Crystal; Space group; Theory; Result
YZrO3; C2; r2SCAN; "stiffness matrix element C44 74.4 GPa; stiffness matrix element C55 85.2 GPa; stiffness matrix element C66 83.2 GPa; stiffness matrix element C15 2.0 GPa; stiffness matrix element C25 1.8 GPa; stiffness matrix element C35 0.4 GPa"
Ag3VTe4; P-43m; r2SCAN+rVV10 and r2SCAN; "stiffness matrix element C11 38.2 GPa; stiffness matrix element C12 13.8 GPa; stiffness matrix element C44 6.2 GPa"
RbFe(HPO3)2; P6_3mc; r2SCAN+U and HSE06; "stiffness matrix element C11 170 GPa; stiffness matrix element C12 58.9 GPa; stiffness matrix element C13 21.8 GPa; stiffness matrix element C33 40.3 GPa; stiffness matrix element C44 14.1 GPa"
CoGaTeO6; P4_2nm; r2SCAN+U; "stiffness matrix element C11 299 GPa; stiffness matrix element C12 197 GPa; stiffness matrix element C13 146 GPa; stiffness matrix element C33 511 GPa; stiffness matrix element C44 136 GPa; stiffness matrix element C66 221 GPa"
γ-PbGe4O9; -; r2SCAN; "stiffness matrix element C44 52.8 GPa; stiffness matrix element C55 66.5 GPa; stiffness matrix element C66 35.5 GPa; stiffness matrix element C15 -5.1 GPa; stiffness matrix element C25 -14.6 GPa; stiffness matrix element C35 -5.6 GPa"
Mg2SiO4; I-42d; r2SCAN; "stiffness matrix element C11 122 GPa; stiffness matrix element C12 82.9 GPa; stiffness matrix element C13 21.5 GPa; stiffness matrix element C33 66.9 GPa; stiffness matrix element C44 60.5 GPa; stiffness matrix element C66 37.2 GPa"
ordered Cd0.2Zn0.8Se0.8S0.2; Imm2; r2SCAN; "stiffness matrix element C44 37.7 GPa; stiffness matrix element C55 36.9 GPa; stiffness matrix element C66 16.3 GPa"
AgPN2; I-42d; r2SCAN; "stiffness matrix element C11 312 GPa; stiffness matrix element C12 118 GPa; stiffness matrix element C13 163 GPa; stiffness matrix element C33 275 GPa; stiffness matrix element C44 112 GPa; stiffness matrix element C66 82.0 GPa"
Al4CON2; I-42m; r2SCAN; "stiffness matrix element C11 258 GPa; stiffness matrix element C12 157 GPa; stiffness matrix element C13 142 GPa; stiffness matrix element C33 294 GPa; stiffness matrix element C44 162 GPa; stiffness matrix element C66 172 GPa"
Rb3VO(CO3)(O2)2; Cm; r2SCAN; stiffness matrix element C46 -0.6 GPa
chalcopyrite ZnSiAs2; I-42d; r2SCAN; "stiffness matrix element C11 123 GPa; stiffness matrix element C12 52.4 GPa; stiffness matrix element C13 56.3 GPa; stiffness matrix element C33 120 GPa; stiffness matrix element C44 63.6 GPa; stiffness matrix element C66 60.9 GPa"
Sn2(PO4)Cl; Ama2; r2SCAN; "stiffness matrix element C11 39.2 GPa; stiffness matrix element C12 22.3 GPa; stiffness matrix element C13 16.3 GPa; stiffness matrix element C22 106 GPa; stiffness matrix element C23 26.5 GPa; stiffness matrix element C33 64.5 GPa"
La3MgAlSe7; P6_3; r2SCAN+rVV10 and r2SCAN; "stiffness matrix element C11 94.1 GPa; stiffness matrix element C12 28.8 GPa; stiffness matrix element C13 43.8 GPa; stiffness matrix element C33 60.0 GPa; stiffness matrix element C44 33.1 GPa"
MgCoCr4O8; F-43m; r2SCAN+U and HSE06; "stiffness matrix element C11 265 GPa; stiffness matrix element C12 157 GPa; stiffness matrix element C44 95.9 GPa"
MgZnSe2; Pmn21; r2SCAN+rVV10 and r2SCAN; "stiffness matrix element C11 94.8 GPa; stiffness matrix element C12 30.9 GPa; stiffness matrix element C13 48.3 GPa; stiffness matrix element C22 94.7 GPa; stiffness matrix element C23 51.4 GPa; stiffness matrix element C33 76.1 GPa"
YInTeS; R3m; r2SCAN+rVV10 and r2SCAN; "stiffness matrix element C11 65.2 GPa; stiffness matrix element C12 23.2 GPa; stiffness matrix element C13 21.2 GPa; stiffness matrix element C33 36.1 GPa; stiffness matrix element C44 15.1 GPa; stiffness matrix element C14 -1.3 GPa"